Compound  Space group  Case  Functional  Remark  Result  lab value
In3AsP2  Cc  -  r2SCAN and r2SCAN+rVV10  -  electronic permittivity 10.5; ionic permittivity 2.91; refractive index 3.24; birefringence 0.003; reflectance below the gap 0.279; electronic polarisability 28.7 Å³ per formula unit  -
ordered Mg0.75Cd0.25Te  P-43m  hole-type charge carriers  r2SCAN+SOC  -  Seebeck coefficient at 300 K (doping 1e+18 per cm³) 535 μV/K; Seebeck coefficient at 300 K (doping 1e+19 per cm³) 338 μV/K; Seebeck coefficient at 300 K (doping 1e+20 per cm³) 156 μV/K; Seebeck coefficient at 300 K (doping 1e+21 per cm³) 48 μV/K  -
Y2WO6  P212121  -  r2SCAN  -  energy above hull 16 meV/atom; cohesive energy 7.00 eV/atom; density 6.50 g/cm³; formation energy with spin-orbit coupling -3.299 eV/atom  Y2WO6 (P2/c): formation enthalpy -2929 kJ/mol; Y2WO6 (P21/m): density 6630 kg/m³
Ag3AsO4  P-43n  electrons  HSE06+SOC  -  Seebeck coefficient at 300 K (doping 1e+18 per cm³) -348 μV/K; Seebeck coefficient at 300 K (doping 1e+19 per cm³) -164 μV/K; Seebeck coefficient at 300 K (doping 1e+20 per cm³) -46 μV/K  -
Mg3TeO6  R-3  free carriers (electrons)  HSE06+SOC  -  Seebeck coefficient at 600 K (doping 1e+18 per cm³) -476 μV/K; Seebeck coefficient at 600 K (doping 1e+19 per cm³) -281 μV/K; Seebeck coefficient at 600 K (doping 1e+20 per cm³) -112 μV/K  -
Pt5TlSi  P4/mmm  -  PBEsol+SOC  -  root mean square Fermi speed 0.40 ×10⁶ m/s; coupling weighted logarithmic mean phonon energy 9.8 meV; coupling weighted root mean square phonon energy 14 meV; lambda times mean square phonon energy 69 meV²; phonon energy below which half of lambda lies 9.3 meV; highest phonon energy 46 meV  -
CaLa2PtO6  P21/c  hole-type charge carriers  HSE06+SOC  The holes are so heavy that they may hop rather than move in bands, which the calculation assumes  Seebeck coefficient at 600 K (doping 1e+18 per cm³) 780 μV/K; Seebeck coefficient at 600 K (doping 1e+19 per cm³) 582 μV/K; Seebeck coefficient at 600 K (doping 1e+20 per cm³) 384 μV/K; Seebeck coefficient at 600 K (doping 1e+21 per cm³) 191 μV/K  -
Ca5V3O12F  P-1  -  r2SCAN  -  rms displacement at 298 K (O, a) 0.109 Å; rms displacement at 298 K (O, b) 0.118 Å; rms displacement at 298 K (O, c) 0.112 Å; rms displacement at 298 K (F, a) 0.161 Å; rms displacement at 298 K (F, b) 0.109 Å; rms displacement at 298 K (F, c) 0.105 Å  -